Computed values

Compound, Case, Functional, Remark, "ΔE of the transition state vs. lone neutral DB, free H2 and one hole at E_VBM(Si0.5Ge0.5) [eV]"
"Si dangling bond with one back bond each to Ge, O and Si near the SiO2/Si0.5Ge0.5(001) interface (Si0.5Ge0.5 strained to Si)", "0.7 Å into the Si0.5Ge0.5 from interface 2, total charge +1, reaction: among the atoms of Si-H + H on an anion, a step that breaks O-H and forms H-H", HISS, one path at one site in one model; a more direct path may be much lower; the H2 is bound to the site; the same calculation in HSE06 missed its lab check, 0.37